compound, system, method, remark, result
"bare, unpassivated NiSi(010) (space group No. 62, Pnma setting, b shortest)", "N atom (bonded to 2 C and Sn; one of 2 alike) of intact adsorbed Sn(NMe2)4, coverage 0.44 × 10¹⁴ cm⁻²", r²SCAN+rVV10, "the thin slab distorts; the surface is metastable, as it has a lower form; at best metastable, as a reacted form is lower", N-C bond length (min) 1.44 angstrom; length of the longest nitrogen–carbon bond 1.45 angstrom; bond distance R(N–Sn) 2.07 angstrom; vertical distance above the highest heavy atom of the adsorbate-free surface 3.9 angstrom
bare GaAs(110), "N atom (in C6H18N3Ti; bonded to 2 C and Ti, and to Ga of the surface) of the adsorbed product of the step Ti(NMe2)4 → Ti(NMe2)3* + NMe2*, coverage 0.74 per nm²", r²SCAN+rVV10, the product may have lower forms, N-C bond length (min) 1.48 angstrom; length of the longest nitrogen–carbon bond 1.49 angstrom; bond distance R(N–Ti) 2.12 angstrom; nitrogen–gallium bond distance to the surface 2.16 angstrom; vertical distance above the highest heavy atom of the adsorbate-free surface 1.6 angstrom